First-principles data

formula & space group & system & functional & remark & valence band maximum below the vacuum level [eV] \\
\hline
Rb3CoH6 & Fm-3m & (110) surface, 11.9 Å film & DFT (PBEsol) & - & 2.45 \\
matlockite-type BaFCl & - & (100) face, 6.5 Å thick layer & hybrid DFT (HSE06) & - & 6.63 \\
Ba2YO3F & P4/nmm, no. 129 & (100) face, 4.3 Å thick layer & DFT (PBEsol) & - & 3.86 \\
Sr2GeO4 & Fddd & (010) surface, 5.2 Å film & hybrid DFT (HSE06) & - & 6.46 \\
Ag2HfCl6 & P-31m, no. 162 & 2D slab, 3-layer stack & HISS+SOC & doubtful: the cell may not be fully relaxed & 8.52 \\
CsRb4I5 & R-3m & (11-20) surface, 10.4 Å film & SG4 & - & 5.14 \\
InSbSe3 & Pnma, no. 62 & (100) face, 10.1 Å thick layer & DFT (PBEsol) & - & 5.62 \\
CuBiO3 & - & (001) film, about 13 Å thick (on the ordered crystal's own axes), with Sb for the outermost Bi & hybrid DFT (HSE06) & - & 6.90 \\